compound & symmetry & case & method & computed band-gap energy [eV] \\
\hline
Au4 K2 Rb2 S1 Se3 & Imm2, no. 44 & - & HSE & 2.74 \\
Fe1 Ge1 Ru1 Ti1 & F$\bar{4}$3m, no. 216 & +3% [001] uniaxial strain, lateral dimensions fixed & HSE & 1.28 \\
PdTaNbS4Se2 & Cm & - & r²SCAN & 0.00 \\
Co2 Mg1 Mn1 & P4/mmm, no. 123 & -2.25% (001) biaxial strain & LDA & 0.00 \\
Cd1 Hg1 S2 & R3m, no. 160 & - & DD-r2SCANH & 1.14 \\
Pt1 Te5 & P2/m, no. 10 & - & r²SCAN & 0.00 \\
Cl6 Ge1 K2 & I4/m, no. 87 & under +1.5% shear between [100] and [001] & N12 & 2.10 \\
Al1 Ga2 N5 Sc2 & R3m, no. 160 & under an applied pressure of 6 GPa & HSE & 1.83 \\